Calculated properties

| Crystal | Case | Method | Remark | Result |
|---|---|---|---|---|
| α-quartz SiO₂ | fluorine dopant on an oxygen site paired with a silicon-site vacancy, charge -1, C1 symmetry, local vibrational mode: the highest of 2, mainly a stretch of O-O, in a phonon gap | PBEsol at r2SCAN's lattice | its lab check passed, but had no case like this | harmonic frequency ω 980 cm⁻¹ |
| (2×1) reconstruction of clean Si(001) | band of the antisymmetric Si-H stretch of SiH2 bonded to two Ge (one mode per cell) at the reacting site after the step SiH2(g) → SiH2* (at the two atoms of one dimer (bare Ge and bare Ge)), computational cell 2.4 nm² in area | r2SCAN+rVV10 | the product may have lower forms | harmonic frequency ω 2236 cm⁻¹; Morse estimate of the anharmonic vibrational wave number 2158 cm⁻¹; harmonic frequency with H replaced by D 1619 cm⁻¹ |